{"formula": "the reaction HBr* → Br* + H* on Mo/N-terminated β-Mo2N(001)", "xc": "harmonic transition-state theory on optB88-vdW//rev-vdW-DF2", "remark": "the same calculation in rev-vdW-DF2 missed its lab check on barriers; the saddle is mainly another motion than the bond's breaking", "log₁₀ of the forward rate constant kf (s⁻¹) at 200 °C": 12.5, "log₁₀ of the forward rate constant kf (s⁻¹) at 300 °C": 12.5, "log₁₀ of the forward rate constant kf (s⁻¹) at 400 °C": 12.6, "log10 of the reverse reaction rate per site in s⁻¹ at unit coverages and 300 °C": -6.4, "log10 of the reaction probability per gas-surface collision at 300 °C": 0.0}
{"formula": "adsorbed SiCl3OC(CH3)(CHC(CH3)(O)) on PtSi(011) (Si termination, lattice parameters b < a < c)", "xc": "RPBE//rev-vdW-DF2", "remark": "the same calculation in rev-vdW-DF2 missed its lab check; a lower, chelated state may have been missed", "E_ads (negative if bound) [eV]": -1.11, "formation energy with respect to gaseous CH4, H2O, SiH4, HCl and H2 [eV]": 2.94}
{"formula": "Co substituting for Ru at the Σ5 (310)[001] symmetric tilt grain boundary in CsCl-type RuAl", "case": "1.18 solute atoms per nm²", "xc": "LDA + Landauer transport", "remark": "the same calculation in r2SCAN missed its lab check on pure metals' clean boundaries; what a magnetic solute adds depends strongly on the functional; may not be converged", "change in specific resistance relative to the clean grain boundary [fΩ m²]": -0.19, "RA [fΩ m²]": 2.03, "mean reflection coefficient for electrons [%]": 72.7, "Landauer conductance per unit area [×10¹⁵ S/m²]": 0.3578}
{"formula": "the gas-phase ligand exchange Rh(CH2CHCH2)(CO)2 + Si2H6 → RhH(CO)2 + CH2CHCH2SiH2SiH3", "xc": "PBE0-D3(BJ)//ωB97X-D3(BJ)", "remark": "not checked against measurements; a lower saddle may exist", "ΔHTS (298 K, singlet, step 1 of 2, vs. separated reactants) [kJ/mol]": -7.4}
{"formula": "near-interface C_Si defect in SiO2/4H-SiC(1-100)", "case": "in 4H-SiC, d = 2.8 Å from interface 1, site CN = 4 (C)", "xc": "HSE06", "remark": "one site in one model; shallow levels aren't counted", "stable charge state across the 4H-SiC band gap [e]": 0.00}
{"formula": "P at the coincidence interface of Cu(111) with N-terminated TiN(111)", "case": "one solute atom per 0.66 nm², matched at 4:3 surface cells, rotated by 30°, TiN strained by -2.4% and -2.4%", "xc": "PBEsol", "remark": "the same calculation in r2SCAN missed its lab check; an idealized interface, with no sites tried inside the TiN", "Rice-Wang ΔW_sep per solute, solute retained on the cleaved Cu surface (< 0 embrittling) [eV]": -0.54}
{"formula": "polar orthorhombic (Pca21) HfO2 with N on 6.25% of the anion sites and compensating vacancies on 3.12% of the O sites", "case": "stress-free, Hf32O58N4 cell, single domain, axis 1 the long one and 3 along the polarization as counted from fluorite", "xc": "HSE06", "remark": "not checked against measurements", "elastic constant C44 [GPa]": 84, "elastic constant C55 [GPa]": 79, "elastic constant C66 [GPa]": 110}
{"formula": "rock-salt MgO supercell with 4 of its 16 Mg atoms replaced by Be", "case": "0% equibiaxial strain in the (111) film plane, single quasirandom cell in space group P1, a ≤ b ≤ c in the pseudocubic frame", "xc": "PBEsol on r2SCAN+rVV10 geometries", "remark": "not checked against measurements; for one orientation of the dopants", "⟨Z*aa⟩ of Be [e]": 1.85, "average Born effective charge of Be along the b axis [e]": 1.87, "mean cc component of the Born effective charge tensor of Be [e]": 1.82, "⟨Z*aa⟩ of Mg [e]": 1.97, "average Born effective charge of Mg along the b axis [e]": 1.98, "mean cc component of the Born effective charge tensor of Mg [e]": 1.98}
{"formula": "anatase TiO2 supercell of 16 formula units with 1 Ba substituting for Ti and 2 F for O", "case": "energetically most favorable arrangement found, stress-free (P-4m2), referred to the ideal anatase cell with a ≤ b", "xc": "PBEsol", "remark": "not checked against measurements", "unit-cell dimension a [Å]": 3.773, "unit cell parameter b [Å]": 3.773, "length of lattice vector c [Å]": 10.154, "cell volume divided by the number of formula units [Å³]": 36.14}
{"formula": "gaseous HfCl3", "case": "name: hafnium trichloride", "xc": "binary-encounter-Bethe (BEB) theory on Hartree-Fock orbitals with an ωB97M-V threshold", "remark": "not checked against measurements; Hartree-Fock's electronic state may differ from DFT's", "σ_max (total electron-impact ionization) [Å²]": 13.0, "electron ionization (EI) cross-section peak energy [eV]": 70}
{"formula": "a-InGaZnO (In:Ga:Zn = 3:1:1)", "case": "O atom (neighbours Ga at 1.80 Å (which has 4 O), In at 2.06 Å (4 O), Zn at 2.06 Å (5 O); 3.22 Å from the defect) at an O vacancy (charge 0; the missing O was bonded to 3 In and 1 Ga; nearest metals Ga at 1.6 Å, In at 1.8 Å, In at 2.4 Å, In at 2.7 Å and In at 3.4 Å)", "xc": "LAK with a full core hole on r2SCAN geometries", "remark": "such values missed their lab check; a learned potential made the glass", "O K-edge onset energy relative to that of the same atom in the defect-free cell [eV]": -0.03, "O K-edge XAS spectral centroid relative to that of the same atom in the absence of the defect [eV]": 0.00}
{"formula": "InGaZnO4 in the amorphous phase", "case": "O atom (of a hydroxyl; neighbours Ga at 1.89 Å (which has 4 O), Zn at 2.03 Å (4 O); H at 0.984 Å; 0.98 Å from the defect) at interstitial H (charge +1; as a hydroxyl; nearest metals Ga at 2.3 Å, Ga at 2.4 Å, Zn at 2.6 Å, Zn at 2.6 Å and Ga at 2.9 Å)", "xc": "HSE06 ΔSCF on r2SCAN geometries", "remark": "a learned potential made the glass; without the cell's charged background, about 0.2 eV higher per unit of positive charge", "oxygen 1s core-level binding energy minus its mean value in the film without defects [eV]": 1.48}
{"formula": "a shorted capacitor of tetragonal (P4mm) PbTiO3 (001) between V(001) electrodes", "case": "16 cation planes thick, ending in TiO2 below and PbO above, bcc V strained to fit the film, abrupt single-domain model, polarized toward the top interface, planes counted from the interface that the polarization points away from", "xc": "r2SCAN+rVV10", "remark": "not checked against measurements; the electrode is strained by up to 7.9%", "layer-projected DOS at the Fermi energy, cation layer 7 [per eV per cation]": 0.069, "layer-projected DOS at the Fermi energy, cation layer 8 [per eV per cation]": 0.00062, "layer-projected DOS at the Fermi energy, cation layer 9 [per eV per cation]": 0.056, "layer-projected DOS at the Fermi energy, cation layer 10 [per eV per cation]": 0.00053, "layer-projected DOS at the Fermi energy, cation layer 11 [per eV per cation]": 0.045, "layer-projected DOS at the Fermi energy, cation layer 12 [per eV per cation]": 0.00074}
{"formula": "gaseous ZnEt(CF3)", "case": "name: ethyl(trifluoromethyl)zinc", "xc": "r2SCAN-D4//ωB97X-D3(BJ)", "remark": "not checked against measurements", "adiabatic ionization energy [eV]": 8.83, "AEA [eV]": 0.28, "negative-ion vertical detachment energy [eV]": 1.22}
{"formula": "gas-phase dissociation Zn(OSiMe3) → Zn + OSiMe3", "xc": "PBE0-D3(BJ)//ωB97X-D3(BJ)", "remark": "not checked against measurements", "BDE(0 K) [eV]": 1.94}
{"formula": "gas-phase ion-pair formation e⁻ + AlH(NEt2) → Al(NEt2)⁺ + H⁻ + e⁻", "xc": "r2SCAN-D4//ωB97X-D3(BJ)", "remark": "not checked against measurements", "thermodynamic threshold (T = 0 K) [eV]": 8.66}